With WC, we obtain for Pd substituting for Sn in α-PbO2-type SnO2 [Pbcn] (1 in 8) a substitution energy E_sub of 3.98 eV.
Calculations on P substituting for Se (3-fold site) in LaRh6Se8 [R-3] (1 in 16) with r2SCAN+SOC (remark: doubtful: it includes the strain energy of another functional's geometry) yield a substitution energy E_sub of 0.10 eV.
With PET-MAD-S 1.6 (machine-learned potential), we obtain for a Cl substitutional on Te (Cl(Te)) in cubic Zr7Te [Fm-3m] (1 in 4) a substitution energy E_sub of 0.94 eV.
Calculations on a Ni substitutional on Ag (Ni(Ag)) in cubic AgPdSrBa [F-43m] (1 in 8) with HSE (remark: doubtful: it includes the strain energy of another functional's geometry) yield a substitution energy E_sub of 0.84 eV.